{"formula": "Ga4AlAs5", "sg": "Cm", "case": "neutral As-on-Ga antisite (site 4 of 4), 30-atom cell, from the pure elements", "xc": "optB86b-vdW", "remark": "doubtful: it includes the strain energy of another functional's geometry", "ΔE_f [eV]": 2.11}
{"formula": "C₅OTi₆", "sg": "C2/m", "xc": "MACE-MPA-0 (machine-learned potential)", "remark": "without LO-TO splitting", "ω_max(Γ) [cm-1]": 706}
{"formula": "orthorhombic CZGeS", "case": "germanium-site silicon, 1 in 4", "xc": "DFT-HSE06", "calculated largest gap near E_F [eV]": 1.982, "calculated energy separation between the highest filled and lowest empty states [eV]": 1.982, "experiment": "undoped Cu2ZnGeS4 (wurtz-stannite, Pmn21): band gap 2.25 eV (direct)"}
{"formula": "zirconium(II) chloride (ZrCl₂)", "sg": "Fmm2", "xc": "DFT (LDA)", "calculated E_gap [eV]": 0.79}
{"formula": "PbSe₂Sn₃Te₂", "sg": "Cmmm", "xc": "SG4", "remark": "doubtful: the cell and its end members may not have kept one structure", "enthalpy of mixing ΔH_mix from the Cmmm end members PbSn₃Te₄ and PbSn₃Se₄ [meV/atom]": 41.53}
{"formula": "cubic double perovskite strontium aluminum tantalate", "case": "aluminum-site bismuth, 1 in 4", "xc": "vdW-DF3-opt2", "remark": "doubtful: it includes the strain energy of another functional's geometry", "ΔE_sub [eV]": 8.05}
{"formula": "ordered KIn₀.₅Ga₀.₅S₂", "sg": "Pc", "xc": "MACE-MPA-0 (machine-learned potential)", "isotropic aggregate V_S [km s⁻¹]": 2.171, "Debye temperature (elastic) [K]": 236.5}
{"formula": "chalcostibite copper antimony disulphide", "case": "sulfur-site carbon (3-fold site), 6.25% C", "xc": "DFT-HSE06", "calculated energy separation between the highest filled and lowest empty states [eV]": 0.000}